First-principles data

With r²SCAN, we obtain for Cu substituting for Al at the coincidence interface of RuAl(110) with Si-terminated 3C-SiC(111) (substituting on the most compressed Al site, one solute atom per 1.64 nm², matched at 13:20 surface cells, rotated by 16.1°, SiC strained by 0.8% and -1.3%) (remark: not checked against measurements; an idealized interface, with no sites tried inside the SiC; the host has moments that may be an artifact) an impurity segregation energy with respect to a substitutional lattice site in bulk RuAl (negative if bound) of -0.08 eV.

Calculations on Mn occupying a Ru site at the coincidence-site-lattice Σ9 (221)[1-10] symmetric tilt boundary in CsCl-type RuAl (solute on the Ru site 1.3 Å away from the interface plane, boundary area of 0.80 nm² per solute atom) with r²SCAN (remark: not checked against measurements) yield an impurity segregation energy with respect to a substitutional lattice site in bulk RuAl (negative if bound) of -0.25 eV.